Compound & Theory & Remark & Result \\
\hline
non-crystalline gallium-selenium (24 at.% Ga and 76 at.% Se) & r2SCAN+rVV10 & a learned potential made the glass & harmonic cV at 100 K 0.225 kJ/(kg K); harmonic cV at 150 K 0.269 kJ/(kg K); harmonic cV at 200 K 0.291 kJ/(kg K); harmonic cV at 250 K 0.302 kJ/(kg K); harmonic cV at room temperature 0.309 kJ/(kg K); harmonic cV at 400 K 0.316 kJ/(kg K) \\
non-crystalline Sn20.3In6.7Si4.6Ga3.5O65 & r2SCAN+rVV10 & a learned potential made the glass & density (d) 5.934 g/cm^3; elastic modulus (E) 116.155 GPa; average coordination number of the cations 5.473; average bond length 2.025 Å; E_form -1.930 eV per atom \\